Computed values

formula  symmetry  case  functional  remark  result
Al3B2P5  R3m  neutral B vacancy (site 2 of 2), 30-atom cell  r2SCAN  doubtful: the moment doesn't fit the electron count, so bands are partly filled on this k-mesh  net spin moment of the cell 1.262 μB; largest spin moment on one atom 0.184 μB
Al5NiTi  Cm, No. 8  -  PBEsol  -  lattice constant a 4.898 Å; lattice constant b 2.806 Å; lattice constant c 15.55 Å; density 3.773 g/cm³; mean distance to the nearest neighbour 2.672 Å; mean distance from Ni to its 12 nearest neighbours 2.669 Å